Simulation summary

r²SCAN predicts that an O atom (bonded to 1 In and 2 Ga; 3.07 Å from the defect) at interstitial H (charge +1; as a hydroxyl; nearest metals Ga at 2.4 Å, Ga at 2.5 Å, Ga at 2.6 Å, Ga at 3.0 Å and Ga at 3.4 Å) in amorphous In-Ga oxide (In:Ga = 1:5) (remark: such values missed their lab check; a learned potential made the glass) has a ¹⁷O C_Q of 6.07 MHz and a quadrupolar asymmetry parameter ηQ of 0.73.
r²SCAN gives interstitial Li in Ti2AlN (P63/mmc) (remark: not checked against measurements) an E_sol(Li) vs. bulk Li of 1.95 eV.
RPBE on r2SCAN geometries gives the recoil ejection of HfF from the surface of HfO2(-111) (monoclinic, fluorinated, 18.3 F/nm²) (Hf at z_top − 2.23 Å (z_top = highest atom), HfF kicked as one unit along the outward normal with its shared ligands, bonded to the surface via 3 Hf-O, 3 Hf-F and 1 F-Hf, A = 1.31 nm², T = 0 K) (remark: not checked against measurements) an unrelaxed removal energy of neutral HfF (all atoms fixed) of 16.54 eV.
rev-vdW-DF2 gives solid Ga(C13H30N3S)(Me)2 (C13H30N3S has SMILES CC(C)(C)N=S(C)(=NC(C)(C)C)[N-]C(C)(C)C) (molecular crystal, space group P21/c, 8 formula units per primitive cell, hypothetical packing copied from the Al analogue, an ordered model of a disordered crystal) an average Ga-N bond distance of 2.016 Å, an average Ga-C bond distance of 1.980 Å, a shortest non-bonded N...H distance between molecules of 2.38 Å, a closest approach of hydrogen atoms in different molecules of 2.00 Å and a shortest non-bonded C...H distance between molecules of 2.76 Å.
HSE06 gives the Au-In pair (Au_Si–In_Si) in Si (elemental silicon) (charge 0, spin 1, about C3v symmetry, nucleus: Si with 3 Si at 2.34 to 2.36 Å and 1 Au at 2.40 Å, 2.4 Å from the atom with the most spin, mean of 3 alike) (remark: the ground state is unsure; the isotropic part lacks core polarization) a ²⁹Si Fermi contact term of -36.8 MHz and an anisotropic ²⁹Si hyperfine constant b (A∥ = a + 2b) of -15.1 MHz.
rev-vdW-DF2 predicts that an ordered monolayer of the thiol C18H38S (R-SH → RS* + ½ H2, R = octadecyl) on clean W(110) (remark: this kind of calculation missed its lab check) has an energetically most favorable coverage on a per-molecule basis (out of 3.54, 4.04 and 4.72) of 3.54 molecules/nm².
HSE06-D3(BJ)//r2SCAN+rVV10 with a CCSD(T) cluster correction predicts that the etch step (*CH2)SiF(CH3)2 + HF(g) + H2O(g) → *CH3 + H2O(g) + SiF2(CH3)2(g) (HF breaking the last Si-C back bond, with H2O as the proton's relay) on α-cristobalite SiO2(101) slab terminated by 4.9 single Si–OH groups per nm² of surface (A_cell = 1.63 nm²) (remark: not checked against measurements) has a simultaneous adsorption energy of both reactant molecules (below zero when bound) of -1.16 eV, a ΔE_rxn with reactants and products at infinite separation of -1.05 eV, an energy of the adsorbed products relative to the separated reactants of -2.10 eV and a combined desorption energy of the two volatile products of 1.06 eV.
harmonic transition-state theory on optB88-vdW//rev-vdW-DF2 gives the reaction Ru(cymene)(chd)* → Ru(cyclo[CH2CHCHCHCHCH])(cymene)* + H* on Ru(10-15) precovered with 11.8 H per nm² (1.69 nm² cell, chd: 1,3-cyclohexadiene, cymene: p-cymene) (remark: the same calculation in rev-vdW-DF2 missed its lab check on clean surfaces' barriers; an adsorbate's ring lies on the surface, and has nearly left its metal; an adsorbed state may be short-lived; it may split as it lands; no saddle, as the path falls straight to the products; may be too fast, as any rise to the separated fragments isn't counted) a log10 of the rate constant of the forward reaction in s⁻¹ at 200 °C of 11.7, a log10 of the rate constant of the forward reaction in s⁻¹ at 300 °C of 11.8 and a log10 of the rate constant of the forward reaction in s⁻¹ at 400 °C of 11.9.
a mean-field microkinetic model on rev-vdW-DF2 (worse than guessing on published processes) predicts that thermal ALD of CoSi2 on Co/Si-terminated CoSi2(110) from CoCp(CO)2, then SiH3CH3 (doses: 10 Pa for 2 s then 100 Pa for 10 s, with 5 s purges) (remark: this model missed its lab check; the precursor already loosens a ligand as it lands; the model has no sink for the precursor's carbon, so any that stays limits growth; no growth of CoSi2, with solid C favoured; that may be false, as this functional puts deposition too far uphill) has a net Co deposition per ALD cycle at 400 °C of 0.00 atoms/nm² and a net Si deposition per ALD cycle at 400 °C of 0.00 atoms/nm².
rev-vdW-DF2 predicts that a single HfS2 sheet placed on a single polar sheet of CuGaP2Se6 (√3×√3 HfS2 on the Cu-free side of the 1×1 polar layer, rotated 30°, polar layer strained to match and polarized away from the interface) (remark: not checked against measurements) has a VBM relative to the vacuum level above of -5.838 eV and a CBM vs. vacuum (top surface) of -5.356 eV.
r²SCAN gives a Si dangling bond (backed by three Si, a centre of the Pb family) with added F near the interface of interface between SiO2 and Si(001) in model 2 (located in Si, interface 1 at a distance of 1.1 Å) (remark: one site in one model; the site was built around H, so may be tight; a lower structure may be missing; not checked against measurements) a passivation energy relative to F2 molecules (negative if exothermic) with the Fermi level at Si midgap of -4.74 eV and an E(products) − E(reactants) for passivation by HF yielding 1/2 H2, with εF at silicon midgap of -1.92 eV.
r2SCAN+rVV10 predicts that adsorbed (CH3)3Ga on a bare GaSb(110) surface (not dissociated, surface concentration 0.63E14 cm-2) (remark: this method missed its lab check; at best metastable, as a reacted form is lower in r2SCAN+rVV10) has an E_ads (negative for stable adsorption) of -0.88 eV.
HSE06 predicts that interstitial Zr in α-quartz germanium oxide (P3121) (at the lowest point of the migration energy curve) (remark: not checked against measurements) has a lowest principal value of the force dipole tensor at defect charge q = +2, Fermi level at the top of the valence band (positive when it dilates the crystal) of 1.1 eV, an intermediate principal component of the defect elastic dipole in charge state +2, Fermi energy at the valence-band maximum, positive for a defect that expands the host of 4.6 eV and a maximum eigenvalue of the elastic dipole tensor Pij for q = +2 and EF = E_VBM (positive = expansive) of 9.2 eV.
r2SCAN+rVV10 predicts that the reaction Si-CH3 + CH3OH → Si-OCH3 + CH4 of one molecule with one Si-CH3 bond in Si22C22O33H66 supercell representing low-k OSG (SiCOH) with one terminal methyl per Si (pristine host without the molecule, one typical scissile bond (1.84 Å), target Si bearing 3 O and 1 C, leaving-group C attached to 3 H and 1 Si at 110°, 111° and 112° to the scissile bond) (remark: the glass is a bond-switching model) has a Bader charge on Si at the site of attack of 3.16 e and an atoms-in-molecules (AIM) net charge of the leaving carbon of -0.74 e.
transition-state theory on r2SCAN+rVV10 with RPBE's prefactor gives a lone Pt ad-atom on Ni(110) (remark: this method missed its lab check on barriers; the prefactor is assumed, and may be tenfold off) a per-path rate constant for adatom exchange with a surface atom at 25 °C of 3000 s⁻¹, a per-path rate constant for adatom exchange with a surface atom at 100 °C of 170000 s⁻¹, a per-path rate constant for adatom exchange with a surface atom at 250 °C of 1.6e+07 s⁻¹ and a per-path rate constant for adatom exchange with a surface atom at 400 °C of 2.1e+08 s⁻¹.
r2SCAN-D4/SMD//B3LYP-D4 predicts that the Si-O hydrolysis step in acidic wet etching of low-k OSG (modeled by the Si(CH3)2(OH)-OH cluster) with aqueous H3O⁺ (associative pathway, 3 additional explicit waters, etchant concentration 1 mol/L) (remark: this method missed its lab check; probably too high, as the hydronium must stay beside the bond) has an activation free energy at 25 °C (largest rise from the reactants or any earlier minimum) of 75.0 kJ/mol and a log10(k_Eyring/s⁻¹) per bond at 25 °C with 1 mol/L etchant of -0.3.